When a freestanding sheet of GeSb2S4 is calculated with r²SCAN (remark: doubtful), the IP is 5.15 eV.
We ran rev-vdW-DF2 on trigonal ZrWS3Se (#156) and found that its cell length a is 3.473 angstrom, its c lattice constant is 11.95 angstrom, its D_calc is 5.991 g cm⁻³, its average nearest-neighbor distance ⟨dNN⟩ is 2.516 angstrom, its distance from tungsten to the closest atom in its first coordination shell is 2.449 angstrom and its distance from tungsten to the furthest atom in its first coordination sphere is 2.592 angstrom.
When monoclinic ZrHf2GeSi2N8 (#5) (+2% [010] uniaxial strain, lateral dimensions fixed) is calculated with HSE06@PBE, the computed minimum direct band gap is 3.091 eV.
We ran GGA-PBEsol on trigonal PtTiSe2Te2 (#164) (pressure: 1 GPa) and found that its average DOS within approximately ±0.2 eV of the Fermi level is 0.645 states/eV per atom and its maximum site-projected spin moment is 0.000 μ_B.
We ran PET-OMAD-S (machine-learned potential) on orthorhombic TiHfSrBaO6 (#47) (-2% (100) biaxial strain) and found that its average volume per atom is 12.7 Å³/atom.
When SnSi7Ge8 (Pm) (-2% biaxial strain in the (100) plane) is calculated with GGA-PBEsol, the distance from silicon to the furthest atom in its first coordination sphere is 2.426 angstrom and the out-of-plane strain ε⊥ for the (100) orientation is 1.371 %.
We ran GGA-PBEsol on monoclinic NiHfGeSi (#6) (-2.4% (001) biaxial strain) and found that its average DOS within approximately ±0.2 eV of the Fermi level is 0.531 states/eV per atom and its avg. in-plane stress (+ = tension) is -5.071 GPa.
We ran GGA-PBE on monoclinic ZnSiN2 (#14) (-0.5% (001) biaxial strain) and found that its effective mass of electrons is 0.32 m_e.